- ZnAl6SiN8 [Pm], neutral aluminum vacancy defect (site 1 of 4), periodic cell with 32 atoms: DFT (r2SCAN) net spin magnetization integrated over the cell 3 μ_B, largest local magnetic moment (spin contribution) 0.575 μ_B
- ScAl3O6 [R3], zinc-on-scandium substitution, 1/4 substitution: DFT (r2SCAN) net spin magnetization integrated over the cell 1 μ_B, largest local magnetic moment (spin contribution) 0.098 μ_B